the reaction Ru(cymene)(tmm)* → Ru(CH2C(CH)CH2)(cymene)* + H* on Ru(0001) precovered with 7.5 CO per nm² (1.59 nm² cell, cymene: p-cymene, tmm: trimethylenemethane) was studied in RPBE//rev-vdW-DF2 (remark: a lower path may have been missed; the reactant is unbound in this method, so this means little), where its barrier height from the adsorbed reactant to the transition state equals 0.55 eV.
Within optB88-vdW//rev-vdW-DF2, the reaction HCHO* → CH2* + O* on Mo(110) precovered with 10.7 O per nm² (1.12 nm² cell) (remark: the same calculation in rev-vdW-DF2 missed its lab check on clean surfaces' barriers; the layer has a lower arrangement that the search missed) is found to have a barrier height from the adsorbed reactant to the transition state of 0.85 eV and a TS energy shift, covered minus clean surface, gas-referenced of 0.86 eV.
the surface reaction CH3N(CH2)CH2CH2N(CH3)CH3_ads → CH3N(CH3)CH2CH2N(CH2)CH2_ads + H_ads on CoSi2(110), Co/Si termination was studied in rev-vdW-DF2 (remark: this method missed its lab check; the barrier may be too low, as DFT didn't follow the whole path), where its barrier height from the adsorbed reactant to the transition state equals 1.08 eV.
HCOOH(ad) → HCOO(ad) + H(ad) on EtCp/Rh(111) (EtCp precoverage 1.9 × 10¹⁴ cm⁻²) (surface cell area 1.57 nm²) was studied in RPBE//rev-vdW-DF2 (remark: the reactant is unbound in this method, so this means little), where its barrier height from the adsorbed reactant to the transition state equals 0.21 eV.
Within rev-vdW-DF2, adsorbed CH2NCH → adsorbed CH2NC + adsorbed H on η2-CuAl(001) with Al/Cu termination, lattice axes labelled so that b < c < a (remark: this method missed its lab check) is found to have a barrier height from the adsorbed reactant to the transition state of 1.53 eV.
the reaction Ti(CH3CH(CH3)O)2N* → Ti(CH3CH(CH3)O)N* + CH3CH(CH3)O* on N/Ti-terminated TiN(100) was studied in RPBE//rev-vdW-DF2, where its barrier height from the adsorbed reactant to the transition state equals 1.84 eV.
the elementary step AlCl* → Al* + Cl* on the Al-terminated (100) surface of NiAl was studied in optB88-vdW//rev-vdW-DF2 (remark: the same calculation in rev-vdW-DF2 missed its lab check), where its barrier height from the adsorbed reactant to the transition state equals 0.50 eV and its E_TS − E(gas-phase reactant) equals -2.13 eV.
the reaction CH3OH* → CH3* + OH* on Ir(111) precovered with 1.9 hfac per nm² (1.61 nm² cell, hfac: hexafluoroacetylacetonate) was studied in rev-vdW-DF2 (remark: this method missed its lab check on clean surfaces' barriers), where its barrier height from the adsorbed reactant to the transition state equals 2.14 eV and its E_TS − E(gas-phase reactant) equals 1.22 eV.
Within optB88-vdW//rev-vdW-DF2, the reaction Al(CH3CH(CH2)CH3)3* → Al(CH3CH(CH2)CH3)2* + CH3CH(CH2)CH3* on Al-terminated RuAl(100) precovered with 1.2 chd per nm² (1.61 nm² cell, chd: 1,3-cyclohexadiene) (remark: the same calculation in rev-vdW-DF2 missed its lab check on clean surfaces' barriers; the path may rise further; only an estimate, as no saddle converged) is found to have a barrier height from the adsorbed reactant to the transition state of 0.09 eV.
Within r2SCAN+rVV10//rev-vdW-DF2, SiCl4* dissociation to SiCl3* and Cl* on C6H6-precovered (1.7 nm⁻²), Si-terminated C54-TiSi2(111) (surface cell area 1.82 nm²) (remark: the same calculation in rev-vdW-DF2 missed its lab check on clean surfaces' barriers) is found to have a barrier height from the adsorbed reactant to the transition state of 0.65 eV and an E_TS − E(gas-phase reactant) of 0.17 eV.
Within optB88-vdW//rev-vdW-DF2, CH3NH2(a) → CH3(a) + NH2(a) on the platinum (111) surface (remark: the same calculation in rev-vdW-DF2 missed its lab check) is found to have a barrier height from the adsorbed reactant to the transition state of 2.32 eV and an E_TS − E(gas-phase reactant) of 0.89 eV.
HCl* → Cl* + H* on Si-terminated IrSi(011) (b < a < c setting) with 10.2 P/nm² preadsorbed (surface cell area 1.57 nm²) was studied in rev-vdW-DF2 (remark: this method missed its lab check on clean surfaces' barriers; the surface itself rearranges), where its barrier height from the adsorbed reactant to the transition state equals 0.52 eV, its E_TS − E(gas-phase reactant) equals 0.26 eV and its TS energy shift, covered minus clean surface, gas-referenced equals 0.52 eV.
the elementary step Zr(CH3CH(CH2)CH3)Cl3* → ZrCl3* + CH3CH(CH2)CH3* on Al-terminated D0_23 ZrAl3(110) was studied in RPBE//rev-vdW-DF2, where its barrier height from the adsorbed reactant to the transition state equals 0.39 eV.
Within r2SCAN+rVV10//rev-vdW-DF2, the reaction Ni(PF3)4* → Ni(PF3)3* + PF3* on Ni/Si-terminated NiSi(111) precovered with 3.9 CH3 per nm² (1.54 nm² cell) (remark: the same calculation in rev-vdW-DF2 missed its lab check on clean surfaces' barriers; the barrier may be too high, as the path starts above the reactants' lowest state) is found to have a barrier height from the adsorbed reactant to the transition state of 1.39 eV and an E_TS − E(gas-phase reactant) of 0.81 eV.
Within optB88-vdW//rev-vdW-DF2, the splitting of adsorbed CH3NH into adsorbed CH2NH and one hydrogen adatom on the silicon-terminated (210) face of HfSi (axis lengths b < c < a) (remark: the same calculation in rev-vdW-DF2 missed its lab check) is found to have a barrier height from the adsorbed reactant to the transition state of 0.91 eV.
H loss from adsorbed Mo(NH)(PF3) to give MoN(PF3)* and H* on β-Mo2N(001) with Mo/N termination was studied in r2SCAN+rVV10//rev-vdW-DF2 (remark: the same calculation in rev-vdW-DF2 missed its lab check), where its barrier height from the adsorbed reactant to the transition state equals 1.48 eV.
the reaction AlH(CH3)2* → Al(CH3)2* + H* on Al-terminated γ-TiAl(110) precovered with 17.5 F per nm² (surface cell area 1.37 nm²) was studied in rev-vdW-DF2 (remark: this method missed its lab check on clean surfaces' barriers; the surface itself rearranges; an adsorbed state may be short-lived; it may split as it lands; the layer has a lower arrangement that the search missed; the barrier may be too high, as the path starts above the reactants' lowest state; the layer rearranges into a higher form than its reference, and a lower one may exist; the search may have missed a lower arrangement of the layer; may include a further rebuilding of the surface), where its barrier height from the adsorbed reactant to the transition state equals 1.10 eV.
Within RPBE//rev-vdW-DF2, the fragmentation Ta(CH3)NCl2(a) → TaNCl2(a) + CH3(a) on (10-11)-oriented ε-TaN with nitrogen termination (remark: an earlier saddle may be higher) is found to have a barrier height from the adsorbed reactant to the transition state of 0.69 eV.
Within RPBE//rev-vdW-DF2, hydrogen transfer to the surface (Si3H8* → SiH3SiHSiH3* + H*) on tetragonal WSi2(112) with Si termination and an initial Si adatom density of 9.6 nm⁻² (surface cell area 1.24 nm²) (remark: the reactant is unbound in this method, so this means little) is found to have a barrier height from the adsorbed reactant to the transition state of 0.46 eV.
Within rev-vdW-DF2, the reaction Al(C2H5)2(dmap)* → Al(C2H5)(dmap)* + C2H5* on Al-terminated θ-CuAl2(001) (dmap: 1-dimethylamino-2-propoxide) (remark: this method missed its lab check) is found to have a barrier height from the adsorbed reactant to the transition state of 0.50 eV and an E_TS − E(gas-phase reactant) of -1.31 eV.
Within RPBE//rev-vdW-DF2, the reaction HfH(cyclo[CCHCHCHCH])(NH)Cl* → HfH(cyclo[CCHCHCHCH])Cl* + NH* on Hf/N-terminated HfN(100) is found to have a barrier height from the adsorbed reactant to the transition state of 1.38 eV.
Within r2SCAN+rVV10//rev-vdW-DF2, SiH3N(CH3)2* → SiH2N(CH3)2* + H* on Si-terminated Mo3Si(110) with 8.9 Si/nm² preadsorbed (surface cell area 1.35 nm²) (remark: the same calculation in rev-vdW-DF2 missed its lab check on clean surfaces' barriers) is found to have a barrier height from the adsorbed reactant to the transition state of 0.42 eV and an E_TS − E(gas-phase reactant) of -0.73 eV.
Within RPBE//rev-vdW-DF2, the reaction CH2CHCHC* → CHCHCHC* + H* on Mo/Si-terminated tetragonal MoSi2(110) is found to have a barrier height from the adsorbed reactant to the transition state of 0.86 eV.
the reaction AlI4* → AlI3* + I* on Al-terminated Al3Ti(110) was studied in RPBE//rev-vdW-DF2 (remark: a pose with a barely broken bond is lower), where its barrier height from the adsorbed reactant to the transition state equals 0.56 eV.
Within optB88-vdW//rev-vdW-DF2, the Al(CH3)3* → Al(CH3)2* + CH3* step on a mixed Al/Rh-terminated RhAl(110) slab carrying 3.0 co-adsorbed CH2CHCH2 per nm² (surface cell area 1.01 nm²) (remark: the same calculation in rev-vdW-DF2 missed its lab check on clean surfaces' barriers; the barrier may be too high, as the path starts above the reactants' lowest state; the saddle has no imaginary mode on a rigid slab; the layer rearranges into a higher form than its reference, and a lower one may exist) is found to have a barrier height from the adsorbed reactant to the transition state of 0.72 eV, a reverse activation energy relative to the separately adsorbed products of 1.21 eV and an E_TS − E(gas-phase reactant) of -0.44 eV.
formation of cyclo[CCCCCHCH]* and H* from cyclo[CCCCHCHCH]* on the Ti5Si3(0001) facet with Si/Ti termination was studied in r2SCAN+rVV10//rev-vdW-DF2 (remark: the same calculation in rev-vdW-DF2 missed its lab check; run without spin, with rev-vdW-DF2's change with spin added; the program warned about an electronic state), where its barrier height from the adsorbed reactant to the transition state equals 2.49 eV.
Within r2SCAN+rVV10//rev-vdW-DF2, the reaction SiH3SiH2* → SiH3* + SiH2* on Ni-terminated δ-Ni2Si(100) (axes b < a < c) precovered with 13.4 Si per nm² (surface cell area 1.05 nm²) (remark: the same calculation in rev-vdW-DF2 missed its lab check on clean surfaces' barriers; the surface itself rearranges) is found to have a barrier height from the adsorbed reactant to the transition state of 1.56 eV and a reverse activation energy relative to the separately adsorbed products of 2.11 eV.
the reaction SiH3CH3* → SiH2CH3* + H* on Si-terminated MnP-type RhSi(011) (axes b < a < c) precovered with 20.2 Rh per nm² (1.58 nm² cell) was studied in RPBE//rev-vdW-DF2 (remark: it may split as it lands; the saddle has no imaginary mode on a rigid slab; the saddle is mainly another motion than the bond's breaking; further bonds break past the saddle), where its barrier height from the adsorbed reactant to the transition state equals 0.07 eV.